Computed values

slab model of the orthorhombic Pca21 Hf0.5Zr0.5O2 (011) surface (free-standing, 12 cation layers), bare faces, alternately stacked Hf and Zr planes, polar direction parallel to c | r²SCAN+rVV10 (remark: not checked against measurements; it may have no barrier to the lower form; only metastable) | ⟨dM–O⟩ for μ_2-O at the positive polar surface 2.00 Å | average Bader charge on O atoms bonded to 2 cations at the positively polarized surface -1.26 e | ⟨dM–O⟩ for μ_3-O at the positive polar surface 2.16 Å | average Bader charge on O atoms bonded to 3 cations at the positively polarized surface -1.34 e